First-principles data

Within rev-vdW-DF2, *AlH(CH$_3$)$_2$ + *TiBr$_4$ → *AlH(CH$_3$)$_2$Br + *TiBr$_3$ on Al-terminated Al$_3$Ti(110) (remark: this method puts whole depositions too far uphill; the program warned about an electronic state) is found to have an energy of reaction with all species adsorbed separately of 0.13 eV. Within HSE06 on r²SCAN geometries, an O atom (bonded to 1 Ga and 2 Zn; 3.03 Å from the defect) at an O vacancy (charge 0; the missing O was bonded to 4 Zn; nearest metals Zn at 1.6 Å, Zn at 1.7 Å, Zn at 1.7 Å, Zn at 1.9 Å and Zn at 3.7 Å) in amorphous Ga-Zn oxide (Ga:Zn = 1:5) (remark: such values missed their lab check; a learned potential made the glass) is found to have a C_Q (e²qQ/h) of ¹⁷O of 3.59 MHz. Within ωB97M-V//ωB97X-D3(BJ), the gas-phase dissociative ionization e⁻ + Si(CH2Ph)Cl3 → SiCl3 + CH2Ph⁺ + 2 e⁻ (remark: not checked against measurements) is found to have a thermodynamic energy threshold E$_{thr}$ at 0 K of 10.71 eV. MoF$_6$(ads) → MoF$_5$(ads) + F(ads) on Mo(110) at a F precoverage of 7.1 nm⁻² (A = 1.12 nm²) was studied in harmonic transition-state theory on r²SCAN+rVV10//rev-vdW-DF2 (remark: the same calculation in rev-vdW-DF2 missed its lab check on clean surfaces' barriers; the layer rearranges into a higher form than its reference, and a lower one may exist; it may split as it lands; no saddle, as the path falls straight to the products; further bonds break past the saddle), where its log10 of the reverse rate coefficient in s⁻¹ per surface site at 300 °C, for unit coverages of the reacting species equals -3.1. Within DFT (r2SCAN), an In atom (neighbours O at 2.09, 2.12, 2.21 and 2.23 Å; H at 1.74 Å; nearest metal Zn at 3.28 Å; 1.74 Å from the defect) at interstitial H (charge -1; as H on metal; nearest metals In at 1.7 Å, Zn at 2.3 Å, Ga at 3.0 Å, In at 3.4 Å and In at 3.4 Å) in a-InGaZnO (In:Ga:Zn = 2:1:1) (remark: not checked against measurements; a learned potential made the glass; usually not the lowest form at this charge; without the cell's charged background, about 0.2 eV higher per unit of positive charge; with the core hole its sign may differ) is found to have an initial-state In 1s binding energy relative to the average for indium in the defect-free film of -0.29 eV and an initial-state contribution to the In 1s binding energy shift, referenced to the same atom with no defect present of -0.75 eV. WFCl$_3$ → WFCl$_2$ + Cl (gas phase) was studied in r²SCAN-D4//ωB97X-D3(BJ) (remark: not checked against measurements), where its bond dissociation energy at 0 K equals 3.96 eV. Within PBEsol ΔSCF on r²SCAN geometries, the $\mathrm{Va_{O}}$–$\mathrm{N_{O}}$ pair in tetragonal germanium(IV) oxide (charge +1, atom: N with 3 Ge at 1.79 to 1.93 Å, part of the defect) (remark: such values missed their lab check) is found to have a N 1s BE shift referenced to the nitrogen-on-oxygen defect with charge -1 of 1.44 eV. Within CCSD(T)//ωB97X-D3(BJ), F⁺ fragment ion production via e⁻ + POF → PO + F⁺ + 2e⁻ in the gas phase (remark: not checked against measurements) is found to have a thermodynamic energy threshold E$_{thr}$ at 0 K of 22.91 eV. Within DFT (r2SCAN), F on O's site next to interstitial H in HfZrO4 (Pc) (polar orthorhombic phase, Hf and Zr in alternate (001) planes, charge 0, on the O site with 2 Zr at 2.04 to 2.16 Å and 1 Hf at 2.13 Å) is found to have a Bader effective charge of an individual O atom at a distance of 4.2 Å from the defect center of -1.34 e, a Bader effective charge of an individual O atom at a distance of 4.4 Å from the defect center of -1.34 e and a Bader effective charge of an individual Hf atom at a distance of 4.8 Å from the defect center of 2.65 e. m-HfO$_2$ (space group P21/c) with substitutional Al at 12.5% of cation sites and F at 6.25% of anion sites (unstressed, disorder represented by a single Hf$_{28}$Al$_4$O$_{60}$F$_4$ quasirandom cell) was studied in r²SCAN+rVV10 (remark: not checked against measurements), where its shortest pseudocubic lattice parameter equals 5.062 Å, its median of the three pseudocubic lattice parameters equals 5.088 Å and its longest pseudocubic lattice parameter equals 5.312 Å. Within RPBE//PBE0-D3(BJ), the gas-phase reaction Al(CH3CH(CH2)CH3)2Cl → Al(CH3CH(CH2)CH3)(CH3)Cl + CH3CHCH2 (remark: not checked against measurements) is found to have a ΔH$_{rxn}$ at 298 K of 38.2 kJ mol⁻¹. A $\mathrm{F_{i}}$ center in c-boron nitride was studied in DD-RSH-CAM (remark: a lower state may be missing; this method missed its lab check), where its highest stable charge state equals 1 e and its lowest stable charge state q equals -1 e. Within r²SCAN+rVV10, wurtzite-type GaN with strontium substituted on 12.5% and titanium on 12.5% of the cation sites (unstressed, disorder represented by a single Ga$_{36}$Sr$_6$Ti$_6$N$_{48}$ quasirandom cell) is found to have a mean Ga charge state from Bader partitioning, positive for electron loss of 1.64 e, a mean Ti charge state from Bader partitioning, positive for electron loss of 2.03 e, a mean Sr charge state from Bader partitioning, positive for electron loss of 1.44 e and a mean N charge state from Bader partitioning, positive for electron loss of -1.66 e. MoCl5 adsorbed on a full inhibitor layer of butanethiol (bound by BuSH → C4H9S* + ½ H2; 5.7 per nm²), less one molecule per cell, on clean (0001) surface of ruthenium (supercell area of 1.57 nm²) was studied in transition-state theory on r²SCAN+rVV10 (remark: not checked against measurements; it binds more strongly between the inhibitors; the adsorbed precursor is ionized, so this holds only at about one per cell; with estimated vibrations), where its Arrhenius parameter E$_a$ of molecular desorption at 400 °C equals 1.96 eV, its base-10 logarithm of the Arrhenius A factor for non-dissociative desorption in s⁻¹ at 400 °C equals 16.8, its log10 k$_{des}$ (k$_{des}$ in s⁻¹) for desorption of the intact molecule at 250 °C equals -2.1, its log10 k$_{des}$ (k$_{des}$ in s⁻¹) for desorption of the intact molecule at 400 °C equals 2.1 and its log10 k$_{des}$ (k$_{des}$ in s⁻¹) for desorption of the intact molecule at 550 °C equals 4.8. A $\mathrm{H_{i}}$ center in zinc-blende gallium monoarsenide (F-43m, cubic) (charge 0, spin 1/2, about C3v symmetry, nucleus: Ga with 1 H at 1.68 Å and 3 As at 2.43 Å, 3.39 Å from the atom with the most spin) was studied in hybrid DFT (HSE06) (remark: this charge is never the stable one; the isotropic part lacks core polarization), where its principal value of A(⁶⁹Ga) closest to zero equals 953 MHz, its gallium-69 hyperfine parameter along the principal axis of second-strongest coupling equals 953 MHz and its ⁶⁹Ga A-tensor eigenvalue of largest magnitude equals 1142 MHz. Within r²SCAN+rVV10//rev-vdW-DF2, decomposition of adsorbed CHCHC to adsorbed CHC and adsorbed CH on Rh(111) with 4.0 preadsorbed N atoms per nm² (A = 1.01 nm²) (remark: the same calculation in rev-vdW-DF2 missed its lab check on clean surfaces' barriers; the slab's lower magnetic state isn't used) is found to have an E$_{TS}$ − E$_{IS}$, with the adsorbed reactant as initial state of 1.28 eV, an E$_a$,rev (from separately adsorbed products) of 1.07 eV and a change in transition-state energy from the clean surface, with both energies relative to the gas of 0.52 eV.